DFT results

Formula; System; Method; Calculated band gap [eV]
GaSe; sheet, two layers, turned 180°, Se over a deeper Se; HSEsol; 2.21